DFT results

| formula | space group | system | method | result |
|---|---|---|---|---|
| rhombohedral BaHfAs2 | R-3m | - | GGA-PBEsol | DOS within ~0.4 eV of EF 0.218 states/eV per atom |
| orthorhombic Sr2NiSi3 | Pmm2 | iron at the nickel position, 1-in-4 replacement | rev-vdW-DF2 | DOS within ~0.4 eV of EF 0.469 states/eV per atom; electron spin polarization in an energy window around EF -10.29 %; net spin magnetization integrated over the cell 2.032 μB; largest on-site spin moment 2.029 μB |
| tetragonal Zn4Cd3InGa4 | I4mm | - | HSE | DOS within ~0.4 eV of EF 0.294 states/eV per atom |
| tetragonal VRh2Ga | P4/mmm | - | MS-B86bl | DOS within ~0.4 eV of EF 0.636 states/eV per atom |
| rhombohedral LaBiFe2O6 | R32 | - | r²SCAN | DOS within ~0.4 eV of EF 0.183 states/eV per atom; electron spin polarization in an energy window around EF -33.78 %; largest on-site spin moment 4.138 μB |
| trigonal HfZrNb2N4 | P3m1 | tungsten at the niobium position (site 1 of 2), 1-in-8 replacement | mBEEF | DOS within ~0.4 eV of EF 0.253 states/eV per atom |
| ScHf3Zn8 | P3m1 | neutral Zn vacancy (site 4 of 4), 36-atom cell | GGA-PBEsol | DOS within ~0.4 eV of EF 0.905 states/eV per atom |
| rhombohedral Fe3GaAl | R-3m | cadmium at the aluminum position, 16.7% Cd doping | r²SCAN | DOS within ~0.4 eV of EF 0.583 states/eV per atom; electron spin polarization in an energy window around EF -43.46 %; net spin magnetization integrated over the cell 38.08 μB; largest on-site spin moment 2.325 μB |
| tetragonal Au5AgSb | P4/mmm | - | LDA | DOS within ~0.4 eV of EF 0.392 states/eV per atom |
| T′-phase lanthanum cuprate | - | gold at the copper position, 1-in-5 replacement | r2SCAN+SOC | DOS within ~0.4 eV of EF 0.109 states/eV per atom |
| Hf4ZnN2S | P-6m2 | neutral N interstitial, 32-atom cell | r²SCAN | DOS within ~0.4 eV of EF 0.273 states/eV per atom |
| cubic VRu2Ga | Fm-3m | manganese at the ruthenium position, 1-in-16 replacement | TM | DOS within ~0.4 eV of EF 0.303 states/eV per atom |